Compound	Space group	System	Method	Result
(100) Na₂O₃Te surface	Pma2, no. 28	15.9 Å slab	DFT (r2SCAN)	mean nearest-neighbour distance 2.029 Å; film thickness t from the outermost nuclear positions 13.49 Å; minimum nearest-neighbour distance 1.883 Å
Al	-	(112̄0) surface slab, approx. thickness 10 Å, Sc instead of the outermost Al	DFT-PBE	mean nearest-neighbour distance 2.782 Å; height difference Δz between the highest and lowest atoms 8.798 Å; substituent–host NN distance in the slab 2.791 Å
(001) rocksalt AsIn surface	-	17.3 Å slab	DFT-PBE	mean nearest-neighbour distance 2.820 Å; film thickness t from the outermost nuclear positions 14.63 Å; minimum nearest-neighbour distance 2.804 Å
(001) HfO₄Zr surface	P2₁, no. 4	10.5 Å slab	DFT-PBEsol	mean nearest-neighbour distance 2.020 Å; film thickness t from the outermost nuclear positions 9.559 Å; minimum nearest-neighbour distance 1.929 Å
Cl₂Cu₂P₂W	Fmm2, no. 42	ultrathin sheet, layer number N = 1	r²SCAN+D3(BJ)	mean nearest-neighbour distance 2.266 Å; height difference Δz between the highest and lowest atoms 2.772 Å; lattice parameter a 7.352 Å; cell length b 8.054 Å
(100) NbP₂Ta surface	Imm2, no. 44	5.0 Å slab	DFT-PBE	mean nearest-neighbour distance 2.460 Å; film thickness t from the outermost nuclear positions 3.354 Å; minimum nearest-neighbour distance 2.371 Å
S₈Se₅Te₃Zr₈	-	ultrathin sheet	DFT-PBEsol	mean nearest-neighbour distance 2.607 Å; height difference Δz between the highest and lowest atoms 3.320 Å; lattice parameter a 12.88 Å; cell length b 14.86 Å; Se–neighbour distance averaged over the 3 closest atoms 2.684 Å; Te–neighbour distance averaged over the 3 closest atoms 2.906 Å
(100) AlAs₂Ga surface	Pmn2₁, no. 31	4.1 Å slab	DFT-PBE	mean nearest-neighbour distance 2.429 Å; film thickness t from the outermost nuclear positions 2.487 Å; minimum nearest-neighbour distance 2.422 Å